| formula | symmetry | measured | method | remark | magnetic moment per atom [μB per atom] |
|---|---|---|---|---|---|
| orthorhombic MoNbZrS$_{5}$ | No. 63 | - | r2SCAN+rVV10 | - | 0.00 |
| SnSi5 | Imm2 | - | DFT-r2SCAN | - | 0.00 |
| monoclinic AlScCa$_{3}$Sb$_{4}$ | No. 12 | - | DFT-r2SCAN | - | 0.00 |
| trigonal Li$_{3}$O | No. 164 | - | DFT-r2SCAN | - | 0.00 |
| VCo2Ni6Si2 | Immm | - | DFT-r2SCAN | - | 0.00 |
| NaIn4Bi3 | P-3m1 | - | r2SCAN+rVV10 | - | 0.00 |
| orthorhombic WZn$_{3}$PrN$_{5}$ | No. 33 | - | DFT-r2SCAN | 4f moments left out | 0.00 |
| triclinic VCs$_{8}$As$_{14}$O$_{3}$F | No. 1 | - | r2SCAN+rVV10 | - | 0.00 |
| CuFe(CO3)2 | P-1 | - | r2SCAN+U+rVV10 | - | 0.00 |
| triclinic BiSn$_{2}$Nb | No. 2 | - | r2SCAN+rVV10 | - | 0.00 |
| YCoB2O6 | C2/c | - | r2SCAN+U | - | 0.00 |
| Li8Ti9C79 | Cmmm | - | DFT-r2SCAN | - | 0.00 |
| monoclinic CuYBaO$_{3}$ | No. 15 | - | DFT-r2SCAN | - | 0.00 |
| rhombohedral Co$_{7}$La$_{2}$ | No. 166 | Co7La2 (P63/mmc): saturation moment per atom = 0.733 μB | DFT-r2SCAN | - | 1.07 |
| tetragonal In$_{2}$AuZr$_{2}$ | No. 141 | - | DFT-r2SCAN | - | 0.00 |
| Cu3SF | Pnma | - | r2SCAN+rVV10 | - | 0.00 |
| monoclinic AlCa$_{2}$AsO$_{6}$ | No. 14 | - | HSEsol | - | 0.00 |
| trigonal Zr$_{2}$As$_{2}$Te | No. 164 | - | r2SCAN+rVV10 | - | 0.00 |
| tetragonal Mn$_{2}$CrTi$_{2}$C$_{2}$ | No. 139 | - | DFT-r2SCAN | - | 0.50 |
| half-Heusler IrTiSb | No. 216 | - | DFT-r2SCAN | - | 0.00 |
| Cd2BeO3 | P63/mcm | - | DFT-r2SCAN | - | 0.00 |
| tetragonal KClO$_{3}$ | No. 121 | - | DFT-r2SCAN | - | 0.00 |
| trigonal FeCaLiN$_{2}$ | No. 156 | - | DFT-r2SCAN | - | 0.00 |
| Sr8Ru4WTeO24 | P-1 | - | DFT-r2SCAN | - | 0.00 |
| orthorhombic ordered Co$_{2}$Ge$_{0.5}$Si$_{0.5}$ | No. 33 | - | DFT-PBEsol | - | 0.33 |
| trigonal CuFe$_{2}$Ge | No. 164 | - | DFT-r2SCAN | - | 1.29 |
| rhombohedral VFeO$_{3}$ | No. 148 | VFeO3 (phase not stated): saturation moment per atom = 0.03 μB (4.2 K, at 11 kG, weak net moment, vibrating coil magnetometer) | r2SCAN+U | - | 0.60 |
| Nb10V14InSn7H2 | Cmmm | - | DFT-r2SCAN | - | 0.00 |
| monoclinic InFeBiTe$_{4}$ | No. 7 | - | r2SCAN+rVV10 | - | 0.00 |
| orthorhombic Mn$_{2}$SiSe$_{4}$ | No. 62 | - | r2SCAN+rVV10 | - | 0.00 |
| CrV(PO4)N | C2 | - | DFT-r2SCAN | - | 0.00 |
| hexagonal Rh$_{3}$Mn$_{4}$Nb | No. 187 | - | DFT-r2SCAN | - | 0.86 |